hydrogen interstitial in low-density a-InGaZnO4 with a density of 5.53 g cm⁻³, Fermi level at the conduction band minimum, against ½H2
functional: DD-PBE0
remark: a learned potential made the glass; not checked against measurements
σ(E_f) over sites, q = +1: 0.26 eV
standard deviation of the formation energy over sites in charge state -1 (only hydride configurations counted for charge -1): 0.31 eV

intermediate state in Si-O bond cleavage by HF2⁻(aq) in SiO2 represented by the cluster Si(OH)3-OSiH3, no further explicit waters, etchant at 1 mol/L, associative path; at this point: adduct
functional: ωB97M-V/SMD//B3LYP-D4
Si–O(leaving group) Wiberg bond index: 0.65
net atomic charge of the silicon centre from intrinsic atomic orbitals: 1.91 e
intrinsic atomic orbital (IAO) charge of the departing oxygen: -1.03 e
bond order (Wiberg) of the new Si–F linkage: 0.46

a-WO3 surface (4.1 OH nm⁻²) representing the native oxide of tungsten, reaction O-H* + butanal → O-(butanal·H)*, 1.46 nm² cell, gas at 10 Pa
functional: transition-state theory on HSE06-D3(BJ)//r²SCAN+rVV10
remark: r2SCAN+rVV10 missed its lab check on sticking probabilities; one patch of a glass that a learned potential made
activation energy for reaction out of the adsorbed state from the Arrhenius equation at 250 °C: 0.43 eV
base-10 logarithm of the unimolecular rate constant from the adsorbed state in s⁻¹ at 250 °C: 7.6
log10 k_r (reverse reaction, k_r in s⁻¹) at 250 °C: 10.9
log10 of the one-way (forward) rate per site in s⁻¹ at 250 °C, with no reverse reaction: 3.1

4H-carborundum (P63mc), C_i-P_Si, 4H polytype, charge +1, spin 1, on the hexagonal site of Si, about Cs symmetry, nucleus: Si with 4 C at 1.79 to 1.88 Å, 1.79 Å from the atom with the most spin, mean of 2 alike
functional: DD-PBE0 on HSE06 geometries
remark: the isotropic part lacks core polarization
²⁹Si a_iso: -32.1 MHz
²⁹Si anisotropic HFCC A_aniso (A∥ = A_iso + 2A_aniso): -4.41 MHz

Ru(CH3C(O)CHC(CH2)O)(acac)2 adsorbed on Ru(10-11), acac: acetylacetonate
functional: rev-vdW-DF2
remark: close to its periodic image, so may depend on the cell's size
d_min(Ru_ads-Ru_surf): 2.62 Å
d_min(C–Ru), adsorbate C to surface Ru: 2.18 Å
d_min(O–Ru), adsorbate O to surface Ru: 2.05 Å
d_min(H–Ru), adsorbate H to surface Ru: 1.98 Å
length of the longest C-C bond within the adsorbed species: 1.52 Å
maximum Ru-O bond length within the adsorbate: 2.10 Å

cubic perovskite strontium titanium oxide, Co_Ti center
functional: r²SCAN
Co–O nearest-neighbour bond length for charge +2: 1.81 Å
off-center distance of the Co dopant, charge state +2: 0.00 Å
Co–O nearest-neighbour bond length for charge -1: 1.94 Å
off-center distance of the Co dopant, charge state -1: 0.00 Å
Co–O nearest-neighbour bond length for charge -2: 2.01 Å
off-center distance of the Co dopant, charge state -2: 0.00 Å

a single W adatom on Cu(111) with In in a quarter of its top layer
functional: transition-state theory on RPBE with r²SCAN+rVV10's prefactor
remark: not checked against measurements; the adatom is metastable, as it's lower once it enters or rearranges the surface; functionals disagree on its spin; the added element's arrangement is assumed; the prefactor is assumed, and may be tenfold off
exchange rate per path with a surface atom at 25 °C: 41 s⁻¹
exchange rate per path with a surface atom at 100 °C: 5600 s⁻¹
exchange rate per path with a surface atom at 250 °C: 1.5e+06 s⁻¹
exchange rate per path with a surface atom at 400 °C: 3.5e+07 s⁻¹

NaCl-type AlN with 12.5% Mg and 12.5% Zr substitution on the cation sublattice, stress-free, one quasi-random Al36Mg6Zr6N48 cell
functional: HSE06 on r²SCAN+rVV10 geometries
remark: this method missed its lab check
calculated energy band gap (counting any defect levels): 2.78 eV

the reaction CH2NH2* → CHNH2* + H* on Co/Si-terminated CoSi(100)
functional: RPBE//rev-vdW-DF2
remark: not checked against measurements
reaction energy at infinite separation of the adsorbed species: 0.38 eV

In_Si in NiSi2(111) (Si termination, depth 1.4 Å)
functional: r²SCAN+rVV10 on rescaled rev-vdW-DF2 geometries
remark: the same calculation in rev-vdW-DF2 missed its lab check on pure metals; metastable, as the impurity lies lower away from the site
substitution energy E_sub with InH3 gas minus 3/2 H2 as the In reservoir and solid Si as the Si reservoir: -0.67 eV
seg. energy (ref. like site at depth 4.6 Å, negative favors this site): 0.48 eV

the reaction Ir(acac)(CO)2* → Ir(CO)2* + acac* on Ir(111) precovered with 1.2 acac per nm², 1.61 nm² cell, acac: acetylacetonate
functional: rev-vdW-DF2
remark: this method missed its lab check on clean surfaces' barriers; the saddle has no imaginary mode on a rigid slab; DFT didn't follow the whole path
forward barrier E_a,fwd, referenced to the adsorbed reactant: 1.02 eV
E_a,app (from the gas-phase reactant): -1.73 eV
change in transition-state energy from the clean surface, with both energies relative to the gas: 0.10 eV

gas-phase dissociative ionization e⁻ + C2F5CH=CH2 → CH2CHCF2⁺ + CF3 + 2 e⁻, parent molecule: 3,3,4,4,4-pentafluoro-1-butene
functional: ωB97M-V//ωB97X-D3(BJ)
thermochemical reaction threshold ΔE(0 K): 11.25 eV

Zr segregated at the Σ5 (310)[001] symmetric tilt grain boundary in bcc Mo, one solute atom per 0.78 nm²
functional: r²SCAN
remark: only its sign was checked against measurements
Rice-Wang embrittlement energy per solute atom, signed negative for embrittlers and positive for cohesion enhancers, solute at its lowest-energy site on either fracture surface: -0.85 eV
change in work of separation per area, solute in the most favourable surface site on either side of the fracture: -0.17 J/m2

β-Si3N4(0001) with 6.0 NH2 and 6.0 NH per nm², band of the rock of CH3 bonded to N (mixed with the Hf-N stretch of N bonded to two C and Hf; the 4th highest in wavenumber of 4 such; one mode per cell) at the reacting site after the step N-H* + HfCp(NMe2)3 → N-Hf(C5H5)(NMe2)2* + HNMe2, 1.5 nm² cell
functional: r²SCAN+rVV10
remark: such values missed their lab check in r2SCAN+rVV10; the product may have lower forms; less sure, as it couples to atoms that were held
ν̃_harm: 535 1/cm
harmonic frequency with H replaced by D: 468 1/cm

freestanding (-111)-oriented monoclinic HfO2 (P21/c) thin film with a thickness of 8 cation layers, with 4 × (O replaced by 2 F) on each face per 44 Å² cell
functional: r²SCAN+rVV10
remark: not checked against measurements
average bond distance of surface fluorine coordinated by 1 cation: 1.88 Å
average Bader charge of surface F bonded to 1 cation: -0.64 e
mean bond distance from surface F to its 2 nearest-neighbor cations: 2.14 Å
mean net Bader charge of surface F coordinated to 2 metal atoms: -0.72 e
mean bond distance from surface F to its 3 nearest-neighbor cations: 2.22 Å
mean net Bader charge of surface F coordinated to 3 metal atoms: -0.78 e

vacant O site in amorphous In–Zn oxide (In:Zn = 1:2)
functional: DD-PBE0
remark: a learned potential made the glass; not checked against measurements; only 12 of 28 sites gave a value; in r2SCAN it would probably ionise first at most sites; a larger cell would probably lower r2SCAN's barrier at most sites
site-to-site standard deviation of the minimum single-hop vacancy migration barrier, q = 0: 0.75 eV